Within r2SCAN, the asymmetric 45° grain boundary (11 -2 -9 -8)/(-3 10 -7 -12) in hcp Ru is found to have a largest Voronoi-vertex distance to the nearest nucleus of 2.21 Å.

Within r2SCAN, the asymmetric 52.2° grain boundary (3 -4 0)/(2 -11 10) (Σ75) in CsCl-type RuAl is found to have a largest Voronoi-vertex distance to the nearest nucleus of 2.21 Å.

the Σ17 (410)[001] symmetric tilt grain boundary in rutile SnO2 was studied in r2SCAN (remark: a lower structure may exist; may depend on the cell's size), where its radius of the largest sphere that contains no nucleus equals 2.34 Å.

the Σ19 (116)[1-10] symmetric tilt grain boundary in rock-salt TiN was studied in r2SCAN, where its radius of the largest sphere that contains no nucleus equals 2.65 Å.